Simulation summary

formula & system & functional & remark & stable charge state at the a-Y$_2$O$_3$ VBM [e] & most stable charge state when E$_F$ lies at the CBM of a-Y$_2$O$_3$ [e] \\
\hline
oxygen vacancy (V_O) close to the interface between amorphous Y$_2$O$_3$ and amorphous SiO$_2$ & layer: amorphous Y$_2$O$_3$, distance from interface 1: 4.3 Å, bonded atoms: 3 Y & HISS & one site in one model; shallow levels aren't counted; a lower structure may be missing & 2 & 0.00 \\